ScPd3Au3 (R-3), (0001) surface, 9.3 Å film / r²SCAN+SOC / D(E) averaged from about 0.2 eV below to about 0.2 eV above E$_{F}$: 0.402 states/eV per atom
ZrCu2Ga (Fm-3m) / hybrid DFT (HSE06) / D(E) averaged from about 0.2 eV below to about 0.2 eV above E$_{F}$: 0.232 states/eV per atom / average Fermi velocity: 9.425 10⁵ m/s
RuPdO$_{4}$, (010)-oriented film, about 10 Å thick ({110} on the underlying tetragonal axes) / DFT (r2SCAN) / D(E) averaged from about 0.2 eV below to about 0.2 eV above E$_{F}$: 0.941 states/eV per atom
tetragonal Mg$_{3}$La$_{4}$Ge(110) (P4/mmm), 11.1 Å film / hybrid DFT (HSE06) / D(E) averaged from about 0.2 eV below to about 0.2 eV above E$_{F}$: 0.626 states/eV per atom